Simulation summary

compound, symmetry, method, volume per atom [Å³/atom]
AgBaC₈, P6mm, r²SCAN+rVV10, 15